Calculated properties

- gaseous TeMe, name: methyltellurium: ωB97M-V//ωB97X-D3(BJ) Te 5p share of the orbital emptied by vertical ionization 97 %, root-mean-square radius of the orbital emptied by vertical ionization 1.6 Å
- gaseous TeH(SMe), name: hydrido(methanethiolato)tellurium: ωB97M-V//ωB97X-D3(BJ) Te 5p share of the orbital emptied by vertical ionization 92 %, root-mean-square radius of the orbital emptied by vertical ionization 1.7 Å